Computed values

HSE06 predicts that tetragonal Mn2AlSi(100) surface (I4/mmm) (5.6 Å slab) has a work function of 4.21 eV.
HSE06 predicts that hexagonal YAuSi(10-10) surface (P-62m) (12.0 Å slab) (remark: doubtful: it includes the strain energy of another functional's geometry) has a surface energy of 1.60 J/m².